[rev-vdW-DF2] HBr adsorbed on a bare TaC(100) slab, coverage 0.78 per nm², reacted: split into Br (on Ta) and H (on Ta), 1 Br-H bond opened: shortest Br_ads–Ta_surf bond distance = 2.58 Å